Calculated properties

[hybrid DFT (HSE06)] YZr2Au (P4mm), using the YZr2Ni cell parameters: calculated band gap = 0.00 eV
[hybrid DFT (HSE06)] CuGaAl (P4/nmm): calculated band gap = 0.00 eV
[DFT (r2SCAN)] Hf3PbO8 (Immm): calculated band gap = 1.94 eV
[HSE12s] WTi2VC4 (Pmm2), on the lattice of WMo2VC4: calculated band gap = 0.00 eV
[SCAN+rVV10] Pb2MgI6 (P-31m): calculated band gap = 2.76 eV
[SCAN0] Sr2ScNbO6 (C2/m): calculated band gap = 5.64 eV
[HSEsol] KIF2 (P63/mmc), -1.5% biaxial strain in the (10-10) plane: calculated band gap = 2.91 eV
[hybrid DFT (HSE06)] HfFe5 (F-43m), +1.2% [110] uniaxial strain: calculated band gap = 0.00 eV